Calculated properties

Within TASK, interstitial O at the interface between SiO2 and Si0.75Ge0.25(001) strained to the Si lattice (3.7 Å into the amorphous SiO2 from interface 2, bonded to 1 O + 1 Si at charge 0, bonded to 2 Si at charge -2) (remark: one site in one model; the defect moves or rebonds away from this site; its depth differs with its charge; the same calculation in HSE06 missed its lab check) is found to have an Et − Ev (-1/-2), Si0.75Ge0.25 of 0.24 eV.